Calculated properties

crystal	space group	case	method	remark	result
Ca3SiO4Br2	P-1	(110) face, slab thickness = 8.8 Å	GAM	-	ionization energy 5.71 eV
IrCoNi2Al4	I4mm	neutral vacant Al site (VAl) (site 1 of 2), 32-atom simulation cell	HSE06	-	density of states within about 0.4 eV of the Fermi level 0.290 states/eV per atom
scheelite-type SrMoO4	-	Co substituting for Mo (CoMo), doped with 12.5% cobalt	r2SCAN+rVV10	doubtful: the run may have ended in a false, metastable or unconverged electronic or spin state	net spin moment of the cell 3 μB; largest spin moment on one atom 1.757 μB
NbSe2	P6_3/mmc	As substituting for Nb (AsNb) (site 1 of 2), substituted fraction x = 1/12	rev-vdW-DF2	-	density of states within about 0.4 eV of the Fermi level 0.611 states/eV per atom